DFT results

I41/amd Sn(100) on P4/mmm MnPd(110), fit 3 was studied in r2SCAN+rVV10, where its W_sep equals 2.21 J/m², its minimum distance across the interface d_min equals 2.72 Å and its contact potential equals -0.130 eV.
Fm-3m TiN(100) on Fddd Ag2SO4(001) was studied in r2SCAN+rVV10 with HSE06 band edges (remark: this method failed a lab check: a barrier's change between two metals on one substrate), where its ΦBn equals 0.868 eV and its ΦBp equals 2.29 eV.
Within r2SCAN+rVV10, RuO2 (100) grown on rhombohedral BaTiO3 (11-20) (remark: this method failed a lab check: work of separation) is found to have a W_sep of 1.56 J/m².
Within r2SCAN+rVV10, P63/mmc La(0001) on Imma Zn2SnO4(001) [spinel (100)] is found to have a minimum distance across the interface d_min of 2.29 Å and an interfacial dipole energy of -0.507 eV.
Within r2SCAN+rVV10, R-3m PdCoO2(01-12) on F-43m ErNiSb(110) is found to have a minimum distance across the interface d_min of 2.13 Å and an interfacial dipole energy of 1.12 eV.
Within r2SCAN+rVV10, Ni (001) bonded to B2O3 (01−11) (trigonal boria type) (remark: this method failed a lab check: a work of adhesion's change between two substrates) is found to have a W_sep of 0.610 J/m², an adhesion energy Wad (capped at twice the metal's surface energy) of 0.607 J/m² and a θc of 142 degrees.
Within HSE06 + spin-orbit coupling, In0.25Ga0.75As0.25Sb0.75/In0.4375Ga0.5625As0.75Sb0.25 on GaSb(001) is found to have a conduction band discontinuity ΔEc (positive if higher in In0.4375Ga0.5625As0.75Sb0.25) of -0.406 eV, a valence band discontinuity ΔEv (positive if higher in In0.25Ga0.75As0.25Sb0.75) of 0.187 eV, a calculated energy gap of In0.25Ga0.75As0.25Sb0.75 of 0.323 eV and a calculated energy gap of In0.4375Ga0.5625As0.75Sb0.25 of 0.103 eV.
Within r2SCAN+rVV10, Co2MnSn (110) grown on Ti3AlC (110), fit 2 is found to have a W_sep of 4.20 J/m² and a minimum distance across the interface d_min of 2.39 Å.